According to PBEsol at r²SCAN's lattice, a pair made of O at a substitutional site and Be at a substitutional site in diamond (C) (Cs-symmetric defect, net charge -1) has a mean distance from O to 2 C neighbours (for the defect's O) of 1.459 Å and a bond length Be-O (at the defect) of 1.614 Å.